PBE run on WMo [Ama2], +3.6% biaxial strain in the (010) plane, other dimensions held finished: theoretical band gap Eg = 0.0 eV